First-principles data

Calculations on Sr<sub>6</sub>Ca<sub>2</sub>N<sub>4</sub>Se in R3m, #160 with r2SCAN+D4 yield a theoretical smallest direct gap of 0.514 eV. Calculations on Cs<sub>2</sub>KAt<sub>3</sub> in P-3m1, #164 with DD-r2SCANH yield a theoretical smallest direct gap of 5.415 eV. Calculations on KNaS in Pnma with SCAN+rVV10 yield a theoretical smallest direct gap of 1.894 eV. With hybrid DFT (HSE06), we obtain for AgPbSeF in P4/nmm, #129 ((001) in-plane biaxial strain of -1%) a theoretical smallest direct gap of 2.404 eV. Calculations on K3InBr4 in I4/mmm (+2.4% biaxial strain in the (001) plane) with GW (G₀W₀@PBEsol) yield a theoretical smallest direct gap of 4.041 eV. With HSE06+D3(BJ), we obtain for 1T-HfS2 in P-3m1 (+3.6% uniaxial strain along [1-100]) a theoretical smallest direct gap of 2.551 eV. Calculations on BaMg2S3 in Immm with DFT (r2SCAN) yield a theoretical smallest direct gap of 2.789 eV. Calculations on Cs2K2ZnBi2 in R-3m with TPSS yield a theoretical smallest direct gap of 0.860 eV.